Computed values

1. trigonal Ca3Al4Si6 (10-15) surface in No. 164: r²SCAN surface energy 0.89 J/m2
2. La2MgSnO6 in P21/c, (11-3) surface: r²SCAN surface energy 1.28 J/m2
3. orthorhombic LaZrSbO6 (210) surface in No. 33: r²SCAN surface energy 1.14 J/m2
4. HgIn6Te4 in P-1, (101) surface: r2SCAN+rVV10 surface energy 0.43 J/m2